{"compound": "GeZn2O3", "space_group": "No. 186", "method": "r2SCAN", "remark": "without LO-TO splitting", "highest-frequency Γ mode without LO–TO splitting [1/cm]": 525}
{"compound": "D022 Al3Mo", "method": "PBEsol", "remark": "without LO-TO splitting", "highest-frequency Γ mode without LO–TO splitting [1/cm]": 379}